Calculated properties

Task: estimate the ωB97M-V//r²SCAN+rVV10 result for the reaction Si-H* + SiMe3(NMe2) → Si-SiMe3* + HNMe2 (SiMe3(NMe2) = (dimethylamino)trimethylsilane) on β-phase Si3N4 (0001) facet with areal densities [Si-H] = 6.0 nm⁻² and [NH] = 6.0 nm⁻² (1.50 nm² cell) (remark: not checked against measurements).
Answer: reaction energy (from the separated reactants to the adsorbed products) 0.05 eV, reaction energy (from the separated reactants to the separated products) 0.55 eV and desorption energy of the gaseous product 0.50 eV

Task: estimate the optB88-vdW//rev-vdW-DF2 result for the reaction MoO2(CH3)Br* + H* → MoO2Br* + CH4* on Mo(111) (remark: this method puts whole depositions too far uphill).
Answer: reaction energy (each species adsorbed separately) -0.04 eV

Task: estimate the optB88-vdW//r²SCAN+rVV10 result for the reaction Mo(PhEt)2 → C16H19Mo* + H* (by C-H scission; Mo(PhEt)2 = bis(ethylbenzene)molybdenum) at a full inhibitor layer of butanethiol (bound by BuSH → C4H9* + S* + ½ H2; 2.7 per nm²) on W (110), bare (1.48 nm² cell) (remark: not checked against measurements; a structure isn't fully relaxed; the inhibitors move aside, over an unknown barrier).
Answer: reaction energy (from the separated reactants to the adsorbed products) -0.62 eV

Q: What does r²SCAN+rVV10//rev-vdW-DF2 give for the step in which adsorbed N2H4 and adsorbed Cl react to give adsorbed NH2NH and adsorbed HCl on Ru(0001) (remark: not checked against measurements)?
A: The reaction energy (each species adsorbed separately) is 1.37 eV.

Task: estimate the r²SCAN+rVV10//rev-vdW-DF2 result for the reaction SiH2SiH2* → 2 SiH2* on Mo/Si-terminated tetragonal MoSi2(110) (remark: not checked against measurements).
Answer: reaction energy (each species adsorbed separately) -0.37 eV

Task: estimate the optB88-vdW//rev-vdW-DF2 result for H atom transfer from adsorbed Ta(C2H5)F4 to the Al-terminated Al3Ta(110) surface, leaving Ta(C2H4)F4* (remark: this method puts whole depositions too far uphill).
Answer: reaction energy (each species adsorbed separately) 0.32 eV

Task: estimate the optB88-vdW//rev-vdW-DF2 result for the step in which adsorbed CH3NC(CH3)NCH2 and adsorbed O react to give adsorbed CH3NC(CH3)NCH and adsorbed OH on Ir(111) (remark: not checked against measurements).
Answer: reaction energy (each species adsorbed separately) 0.44 eV

Task: estimate the r²SCAN+rVV10 result for the reaction SiHCl3 → SiHCl2* + Cl* on clean silicon (100) surface with p(2×2) ordering of buckled dimers (1.18 nm² cell) (remark: not checked against measurements).
Answer: reaction energy (from the separated reactants to the adsorbed products) -2.45 eV